| Crystal | Symmetry | Theory | Result |
|---|---|---|---|
| LiHgBF6 | P1, #1 | r²SCAN | energy above the convex hull of competing phases 43 meV atom⁻¹ |
| SnTlZn2Rh4 | P4/mmm, #123 | r²SCAN | energy above the convex hull of competing phases 41 meV atom⁻¹; electronic density of states at the Fermi level N(EF) 0.17 per eV per atom |
| Bi5Hg2Li5 | I4mm, #107 | r2SCAN+rVV10 | energy above the convex hull of competing phases 19 meV atom⁻¹; electronic density of states at the Fermi level N(EF) 0.27 per eV per atom |
| LiNiSb | R-3m | r²SCAN | energy above the convex hull of competing phases 24 meV atom⁻¹; electronic density of states at the Fermi level N(EF) 0.41 per eV per atom |
| GaRhNbLi | F-43m, #216 | r2SCAN+rVV10 | energy above the convex hull of competing phases -79 meV atom⁻¹ |
| CdLi4Sb2 | Pmn2_1, #31 | r2SCAN+rVV10 | energy above the convex hull of competing phases -6 meV atom⁻¹ |
| GaPN2 | Cc, #9 | HSE06 | energy above the convex hull of competing phases 73 meV atom⁻¹ |
| Nb2Zr3Si3B | P6_3/mcm, #193 | r²SCAN | energy above the convex hull of competing phases 38 meV atom⁻¹; electronic density of states at the Fermi level N(EF) 0.29 per eV per atom |
| S3O8 | P1, #1 | r2SCAN+rVV10 | energy above the convex hull of competing phases 40 meV atom⁻¹ |
| In2BaSb2 | P-6m2, #187 | r2SCAN+rVV10 | energy above the convex hull of competing phases 26 meV atom⁻¹; electronic density of states at the Fermi level N(EF) 0.01 per eV per atom |
| Nb4AgLaO12 | P2, #3 | r²SCAN | energy above the convex hull of competing phases 6 meV atom⁻¹ |
| Pd2LiH | I4/mmm, #139 | r²SCAN | energy above the convex hull of competing phases 9 meV atom⁻¹; electronic density of states at the Fermi level N(EF) 0.30 per eV per atom |
| CdNa7BC57 | P1, #1 | r²SCAN | energy above the convex hull of competing phases 37 meV atom⁻¹; electronic density of states at the Fermi level N(EF) 0.21 per eV per atom |
| AgTlSb2Te4 | R-3m, #166 | r²SCAN | energy above the convex hull of competing phases 12 meV atom⁻¹ |
| Tl4Sn2SiO11P2 | P2_1, #4 | r2SCAN+rVV10 | energy above the convex hull of competing phases 42 meV atom⁻¹ |
| indium(II) telluride | P6_3/mmc, #194 | r2SCAN+rVV10 | energy above the convex hull of competing phases 61 meV atom⁻¹; electronic density of states at the Fermi level N(EF) 0.31 per eV per atom |
| Ge2TeI2 | R-3m | r2SCAN+rVV10 | energy above the convex hull of competing phases 34 meV atom⁻¹ |
| BaPtAs | P63/mmc | r2SCAN+rVV10 | energy above the convex hull of competing phases 28 meV atom⁻¹; electronic density of states at the Fermi level N(EF) 0.78 per eV per atom |
| BaNiPbSn3 | Cmcm | r²SCAN | energy above the convex hull of competing phases 64 meV atom⁻¹; electronic density of states at the Fermi level N(EF) 0.50 per eV per atom |
| Co9Y2Li3O18 | C2/m, #12 | r²SCAN | energy above the convex hull of competing phases 6 meV atom⁻¹ |
| HgRa4 | I4/m, #87 | r²SCAN | energy above the convex hull of competing phases 30 meV atom⁻¹; electronic density of states at the Fermi level N(EF) 1.33 per eV per atom |
| Sn3Pt2IrLa3 | P-62m, #189 | r²SCAN | energy above the convex hull of competing phases -44 meV atom⁻¹; electronic density of states at the Fermi level N(EF) 0.30 per eV per atom |
| BiK | P4/mmm, #123 | r2SCAN+rVV10 | energy above the convex hull of competing phases 42 meV atom⁻¹; electronic density of states at the Fermi level N(EF) 0.34 per eV per atom |
| Tl2Ba2CuO6 | I4/mmm | r²SCAN | energy above the convex hull of competing phases 0 meV atom⁻¹ |